| crystal | symmetry | case | theory | result |
|---|---|---|---|---|
| Mg4TiN4 | P-1 | Ti vacancy | r²SCAN with HSE06 band edges | number of unpaired electrons per defect of charge +4 0.00; number of unpaired electrons per defect of charge +2 0.00; number of unpaired electrons per defect of charge +1 1 |
| Ruddlesden–Popper Ba3Sn2O7 | - | La_Ba, site multiplicity 4, Wyckoff letter e, coordinates 0 0 0.19 | r²SCAN with HSE06 band edges | ε(0/+1) − E_v 3.52 eV; donor ionization energy (0/+1) 0.02 eV |